First-principles data

formula; system; method; remark; result
In(101) on Hf-ended SrHfO3(101) (orthorhombic perovskite structure); -; r²SCAN+rVV10 with HSE06 band edges; -; E_c − E_F at the interface 2.19 eV
HfSe2 on SnS; -; r²SCAN+rVV10 with HSE06 band edges; -; conduction-band offset (HfSe2 minus SnS) -1.606 eV
rhombohedral KErTe2(0001)/orthorhombic osmium diphosphide (010) heterointerface; -; r²SCAN+rVV10 with HSE06 band edges; 4f levels left out; "valence-band offset (KErTe2 minus OsP2) 1.58 eV; conduction-band offset (KErTe2 minus OsP2) 1.85 eV"
MoSi2N4/platinum ditelluride vdW heterojunction; -; r²SCAN+rVV10; -; "interface binding energy 16.63 meV/Å²; vertical distance between the layers 3.535 Å; interface dipole (ID) -0.197 eV"
P-3m1 Sb2Te(0001) on R-3m YOF(0001); -; r²SCAN+rVV10 with HSE06 band edges; this method failed a lab check: a barrier's change between two metals on one substrate; "E_c − E_F at the interface 3.46 eV; E_F − E_v at the interface 3.19 eV"
P-3m1 Ag2F(01-11) on R-3m SmSI(0001); -; r²SCAN+rVV10; -; "shortest nearest-neighbour distance across the interface 3.08 Å; dipole-induced potential shift at the interface 0.67 eV"
iridium(111) on a rhombohedral trifluoride-type aluminum fluoride (10−10) substrate; -; r²SCAN+rVV10; this method failed a lab check: a work of adhesion's change between two substrates; "work of separation 0.23 J/m^2; min(W_sep, 2γ_metal) 0.23 J/m^2; contact angle (CA) 157 deg"
triclinic Nb2Se9(001) covered by tetragonal lanthanum oxybromide (001); -; r²SCAN+rVV10; -; "work of separation 0.12 J/m^2; shortest nearest-neighbour distance across the interface 3.37 Å; dipole-induced potential shift at the interface 0.27 eV"
rhombohedral sodium yttrium sulfide (10-14)/cubic SiGe(110) heterointerface; -; r²SCAN+rVV10 with HSE06 band edges; -; "valence-band offset (NaYS2 minus SiGe) -2.55 eV; conduction-band offset (NaYS2 minus SiGe) -0.37 eV"
wurtz-stannite Cu2HgSiS4(110) covered by tetragonal molybdenum disilicide (001); -; r²SCAN+rVV10; this method failed a lab check: work of separation; work of separation 1.09 J/m^2
cubic ceria(111) covered by trigonal BaMg2P2(0001); -; r²SCAN+rVV10; -; "work of separation 0.90 J/m^2; shortest nearest-neighbour distance across the interface 2.02 Å; dipole-induced potential shift at the interface -0.15 eV"
Mg impurity on the Ga site at the Pt(001)/GaAs(001) interface; 0.78×10¹⁴ per cm²; r²SCAN; "the Fermi level reaches a band edge; an idealized interface; this method failed its lab check on Si and Ge"; dopant-induced shift of the electron Schottky barrier 0.21 eV
lead hafnate–PbZr0.75Hf0.25O3 heterointerface grown on PrScO3(001); -; a dielectric-dependent hybrid+SOC; this method failed a lab check: barrier for electrons; conduction-band offset (PbZr0.75Hf0.25O3 minus PbHfO3) -0.572 eV
hexagonal vanadium aluminum carbide (0001) covered by hexagonal praseodymium(0001); -; r²SCAN+rVV10; -; "work of separation 2.98 J/m^2; shortest nearest-neighbour distance across the interface 2.82 Å; work function difference (Pr minus V2AlC) -1.59 eV"
paraelectric barium aluminate (0001) covered by tetragonal tin(101); -; r²SCAN+rVV10; -; "shortest nearest-neighbour distance across the interface 2.13 Å; dipole-induced potential shift at the interface 2.96 eV"
hexagonal tungsten diselenide (0001) covered by rhombohedral Bi3Se4(0001); -; r²SCAN+rVV10; -; "shortest nearest-neighbour distance across the interface 3.56 Å; dipole-induced potential shift at the interface 0.04 eV"